Crystal, Space group, Case, Method, Paramagnetic Curie temperature θ_p by total-energy mapping of magnetic orders [K]
O₆Ta₂V, P4₂/mnm, transition: Néel, r²SCAN fit to orders, -68